DFT results

We ran DFT (PBEsol) on ordered In₀.₂Ga₀.₈P (100) (No. 119) (3.9 Å thick film) and found that its electron affinity is 3.77 eV.
When dicopper tin trisulfide (010) (No. 43) (5.7 Å thick film) is calculated with DFT (PBEsol), the electron affinity is 4.86 eV.
When CaPdSeO₆ (112̄0) (No. 149) (5.0 Å thick film) is calculated with HISS, the electron affinity is 5.45 eV.
When a sheet of W4MoS6Te4 is calculated with DFT (PBEsol) (remark: doubtful), the electron affinity is 3.45 eV.
We ran DFT (PBEsol) on the (11-20) surface of SrBiO3 (R-3) (6.1 Å film) and found that its electron affinity is 4.28 eV.
We ran r²SCAN+rVV10 on ReCr₂O₆ (101) (No. 136) (8.0 Å thick film) and found that its electron affinity is 4.17 eV.
We ran DFT (LDA) on a sheet of Hf3Zr2S5Se5 (Cm) (2 layers) (remark: doubtful) and found that its electron affinity is 5.36 eV.
When the (100) surface of K2MgGeSe4 (I-42m) (11.9 Å film) is calculated with TM, the electron affinity is 3.45 eV.